| formula | space group | functional | volume from machine-learning force field relaxation without DFT refinement [A^3/atom] | formation energy from geometry optimization with a machine learning interatomic potential alone [eV/atom] | energy above hull (E_hull) from relaxation with only a machine learning interatomic potential [meV per atom] |
|---|---|---|---|---|---|
| Ga2Ti4N3 | P-3m1 | a learned potential, which relaxed it where DFT didn't | 11.84 | -1.310 | 58 |
| Ru2TlP2 | I4/mmm | a learned potential, which relaxed it where DFT didn't | 19.34 | -0.270 | 211 |
| CsCaPt5Bi2 | P4/mmm | a learned potential, which relaxed it where DFT didn't | 23.07 | -0.396 | 52 |
| SnSbAsTe | F-43m | a learned potential, which relaxed it where DFT didn't | 27.30 | -0.088 | 73 |
| BaZn3O4 | Pmc21 | a learned potential, which relaxed it where DFT didn't | 14.21 | -2.000 | 93 |
| Ti5Ta2C2N6 | P-1 | a learned potential, which relaxed it where DFT didn't | 10.34 | -1.350 | 115 |
| ScTiSbO6 | P312 | a learned potential, which relaxed it where DFT didn't | 11.24 | -2.817 | 54 |
| Ca4Bi2Se7 | P-1 | the learned potential PET-MAD, at its own relaxed structure and not DFT's | 28.61 | -1.547 | 52 |
| Ca3Y2Pd2Tl | I-42m | a learned potential, which relaxed it where DFT didn't | 26.51 | -0.571 | 72 |
| ZnTa2O6 | P-31m | a learned potential, which relaxed it where DFT didn't | 11.49 | -2.742 | 92 |
| Zr6Au2O | Pmmm | a learned potential, which relaxed it where DFT didn't | 18.83 | -0.925 | 44 |